crystal, space group, functional, result
Ca3In4Ga2As6, C2/m, "the study of doping limits (r2SCAN, against HSE06's band edges)", p-type doping limit above the valence-band top -1.18 eV; n-type doping limit below the conduction-band bottom -0.15 eV
MgCdTe2, I-42d, "the study of doping limits (r2SCAN+rVV10, against HSE06's band edges)", p-type doping limit above the valence-band top 0.13 eV; n-type doping limit below the conduction-band bottom 0.12 eV; higher doping limit 0.13 eV
KCuTe, P63/mmc, "the study of doping limits (r2SCAN, against HSE06's band edges)", p-type doping limit above the valence-band top -1.24 eV; n-type doping limit below the conduction-band bottom 1.16 eV
B8 BaO, -, "the study of doping limits (r2SCAN, against HSE06's band edges)", p-type doping limit above the valence-band top 0.14 eV; n-type doping limit below the conduction-band bottom -0.40 eV
Pb4Pt3Sn5O24, P2, "the study of doping limits (r2SCAN, against HSE06's band edges)", p-type doping limit above the valence-band top -0.25 eV; n-type doping limit below the conduction-band bottom -1.18 eV
ordered Cs0.5Rb0.5SnP, P21/m, "the study of doping limits (r2SCAN, against HSE06's band edges)", p-type doping limit above the valence-band top -0.02 eV
WMo2Te6, Cm, "the study of doping limits (r2SCAN+rVV10, against HSE06's band edges)", p-type doping limit above the valence-band top -1.03 eV; n-type doping limit below the conduction-band bottom -0.59 eV
ordered Sn0.1Si0.9, C2/m, "the study of doping limits (r2SCAN, against HSE06's band edges)", p-type doping limit above the valence-band top -0.68 eV; n-type doping limit below the conduction-band bottom -0.82 eV
B3Se2S, C2/m, "the study of doping limits (r2SCAN+rVV10, against HSE06's band edges)", p-type doping limit above the valence-band top -1.61 eV; n-type doping limit below the conduction-band bottom 0.26 eV
CdIn2GeN4, I-42m, "the study of doping limits (r2SCAN, against HSE06's band edges)", p-type doping limit above the valence-band top 2.04 eV; n-type doping limit below the conduction-band bottom -1.82 eV
MgCdS2, R32, "the study of doping limits (r2SCAN, against HSE06's band edges)", p-type doping limit above the valence-band top -0.28 eV; n-type doping limit below the conduction-band bottom -0.38 eV
MgB2C2, Cmce, "the study of doping limits (r2SCAN, against HSE06's band edges)", p-type doping limit above the valence-band top 0.47 eV; n-type doping limit below the conduction-band bottom -0.33 eV
ordered Hg0.375Cd0.625P2, P1, "the study of doping limits (r2SCAN+rVV10, against HSE06's band edges)", p-type doping limit above the valence-band top -1.11 eV; n-type doping limit below the conduction-band bottom 0.21 eV
ordered Hg0.3125Cd0.6875P2, P1, "the study of doping limits (r2SCAN+rVV10, against HSE06's band edges)", p-type doping limit above the valence-band top -0.63 eV; n-type doping limit below the conduction-band bottom 0.15 eV
GaSbO3, R-3, "the study of doping limits (r2SCAN+rVV10, against HSE06's band edges)", p-type doping limit above the valence-band top 1.13 eV
rhombohedral K2Sn2O3, -, "the study of doping limits (r2SCAN+rVV10, against HSE06's band edges)", p-type doping limit above the valence-band top -0.74 eV; n-type doping limit below the conduction-band bottom -0.03 eV
CdCN2, R-3m, "the study of doping limits (r2SCAN+rVV10, against HSE06's band edges)", p-type doping limit above the valence-band top 0.35 eV; n-type doping limit below the conduction-band bottom 0.96 eV
SbP3N6, P-43m, "the study of doping limits (r2SCAN+rVV10, against HSE06's band edges)", p-type doping limit above the valence-band top 1.80 eV; n-type doping limit below the conduction-band bottom 0.95 eV; higher doping limit 1.80 eV
Bi3O4I, Pna21, "the study of doping limits (r2SCAN+rVV10, against HSE06's band edges)", p-type doping limit above the valence-band top 1.07 eV; n-type doping limit below the conduction-band bottom 0.88 eV
K2CaZrTe4, P2/m, "the study of doping limits (r2SCAN+rVV10, against HSE06's band edges)", p-type doping limit above the valence-band top 0.27 eV; n-type doping limit below the conduction-band bottom -0.27 eV
NaNbTe2, P63/mmc, "the study of doping limits (r2SCAN+rVV10, against HSE06's band edges)", p-type doping limit above the valence-band top -1.13 eV; n-type doping limit below the conduction-band bottom 0.89 eV
Rb5AuSe2, I4/mcm, "the study of doping limits (r2SCAN+rVV10, against HSE06's band edges)", p-type doping limit above the valence-band top 0.16 eV; n-type doping limit below the conduction-band bottom 0.21 eV
Cu2PdGeO4, C2/m, "the study of doping limits (r2SCAN, against HSE06's band edges)", p-type doping limit above the valence-band top 0.27 eV; n-type doping limit below the conduction-band bottom 0.95 eV
CsLaCdTe3, Cmcm, "the study of doping limits (r2SCAN+rVV10, against HSE06's band edges)", p-type doping limit above the valence-band top 0.15 eV; n-type doping limit below the conduction-band bottom 0.30 eV; lower doping limit 0.15 eV